When Ba3SeTe2 in No. 187 (P-6m2 order with 19% unlike pairs) is calculated with PET-OMat-S (machine-learned potential), the energy relative to the P-6m2 order with 38% unlike pairs is -12.62 meV/atom.
We ran PBE on K3Cl2Br in P-6m2 (P-6m2 order with 25% unlike pairs) and found that its energy relative to the P-6m2 order with 38% unlike pairs is -1.578 meV/atom.
We ran PBEsol+D3 on K3ClBr2 in P-6m2 (P-6m2 order with 19% unlike pairs) (remark: doubtful: it includes the strain energy of another functional's geometry) and found that its energy relative to the P-6m2 order with 38% unlike pairs is 1.885 meV/atom.
When ordered Hf0.375Zr0.625N in No. 156 is calculated with optB88-vdW (remark: doubtful: it includes the strain energy of another functional's geometry), the energy relative to the P-6m2 order with 38% unlike pairs is 0.722 meV/atom.